Formula  Symmetry  System  Theory  Remark  Result  experimental value
NaGaSnO4  I-4  -  PBEsol  -  formation energy -1.72 eV per atom  -
KLiO  P4/nmm, no. 129  -  mBJ  -  electron effective mass 0.63 electron masses  -
Cu6InSn  P-6m2  -  PBEsol  -  density of states within about 0.2 eV of the Fermi level 0.299 states/eV per atom; shear modulus (Hill average) 44.61 GPa; Young's modulus (Hill average) 120.0 GPa; elastic constant C11 168.4 GPa; elastic constant C12 104.0 GPa; elastic constant C13 99.64 GPa  -
Mo2IrRh  Pmm2  -  HSE06  doubtful: it includes the strain energy of another functional's geometry  formation energy -0.29 eV per atom  -
Co₅IrNi₂Si₄  I-42m, no. 121  -  PBEsol  -  density of states within about 0.4 eV of the Fermi level 1.040 states/eV per atom; shear modulus (Hill average) 63.12 GPa; Young's modulus (Hill average) 172.0 GPa; highest zone-centre vibration of the computed cell 451.9 cm⁻¹; energy of mixing from Ir3NiSi2 and Co3NiSi2 in the P-4m2 structure 7.166 meV/atom; Poisson's ratio (Hill average) 0.362  -
trilead tetraoxide  Pbam, no. 55  under uniaxial strain of +4.5% in the [010] direction  r²SCAN  -  lattice constant a 6.904 Å; lattice constant b 10.39 Å; lattice constant c 3.420 Å; density 9.276 g/cm³; mean distance to the nearest neighbour 2.239 Å; shortest distance from O to its first shell of neighbours 2.191 Å  unstrained Pb3O4 (P42/mbc): density = 9.05 g/cm³ (powder)
BaYIn2  P4/mmm  -  r²SCAN  -  density of states within about 0.2 eV of the Fermi level 0.641 states/eV per atom; mean Fermi velocity 4.840 10⁵ m/s  -
SrGeN2  I-42d  -  SevenNet-l3i5 (machine-learned potential)  -  formation energy -0.58 eV per atom  -